The reaction Hf(NMe2)4 → C8H23HfN4* + H* (by C-H scission; Hf(NMe2)4 = tetrakis(dimethylamido)hafnium) at a full inhibitor layer of benzaldehyde (bound by benzaldehyde → C7H5O* + ½ H2; 2.5 per nm²), less one molecule per cell, on bare Ru(0001) (1.57 nm² cell, gas at 10 Pa) was studied in transition-state theory on optB88-vdW//r2SCAN+rVV10 (remark: not checked against measurements; with estimated vibrations), where its kB T² d ln k/dT for the reaction from the adsorbed state at 250 °C equals 0.86 eV, its log10[k(250 °C)/s⁻¹] for the adsorbed precursor state reacting equals 4.8, its log kb (base 10, backward reaction, s⁻¹) at 250 °C equals 8.0 and its base-10 logarithm of the reactive sticking coefficient, 250 °C equals -8.2.
Within transition-state theory on rev-vdW-DF2//r2SCAN+rVV10, the reaction MoCl5 → MoCl4* + Cl* at a full inhibitor layer of iodoethane (bound by EtI → C2H4* + I* + ½ H2; 2.7 per nm²), less one molecule per cell, on clean W(110) surface (1.48 nm² slab cell, gas phase at 10 Pa) (remark: not checked against measurements; an unconfirmed saddle; the inhibitors move aside, over an unknown barrier; the reference layer relaxed to a lower form; with estimated vibrations) is found to have a kB T² d ln k/dT for the reaction from the adsorbed state at 400 °C of 0.32 eV, a log10[k(400 °C)/s⁻¹] for the adsorbed precursor state reacting of 10.8 and a log10(forward TOF / s⁻¹) at 400 °C, without the back reaction of 4.1.
The reaction N-H* + Hf(NO3)4 → N-Hf(NO3)3* + HNO3 on amorphous Si3N4 with surface densities of 4.3 NH2 and 4.3 NH per nm² (1.16 nm² slab cell, gas phase at 10 Pa) was studied in transition-state theory on rev-vdW-DF2//r2SCAN+rVV10 (remark: this method missed its lab check on sticking probabilities; crowded by its periodic images; its edge-sharing tetrahedra may be unusually reactive; one patch of a glass that a learned potential made; the slab has a lower form), where its kB T² d ln k/dT for the reaction from the adsorbed state at 250 °C equals 0.97 eV, its log10[k(250 °C)/s⁻¹] for the adsorbed precursor state reacting equals 2.9, its log kb (base 10, backward reaction, s⁻¹) at 250 °C equals 11.6 and its base-10 logarithm of the reactive sticking coefficient, 250 °C equals -2.7.
The reaction Mo(NMe2)4 → C8H23MoN4* + H* (by C-H scission, on the surface's metal atoms; Mo(NMe2)4 = tetrakis(dimethylamido)molybdenum) at a full inhibitor layer of acetylacetone (enol) (bound by Hacac → C5H7O2* + ½ H2; 3.4 per nm²) on clean TiN(100) (1.78 nm² slab cell, gas phase at 10 Pa) was studied in transition-state theory on r2SCAN+rVV10 (remark: not checked against measurements; from a constrained structure, not a true saddle; its electronic state is in doubt; with estimated vibrations), where its kB T² d ln k/dT for the reaction from the adsorbed state at 250 °C equals 3.49 eV, its log10(A / s⁻¹) for the reaction from the adsorbed state at 250 °C equals 8.0, its log10[k(250 °C)/s⁻¹] for the adsorbed precursor state reacting equals -25.6 and its base-10 logarithm of the reactive sticking coefficient, 250 °C equals -40.0.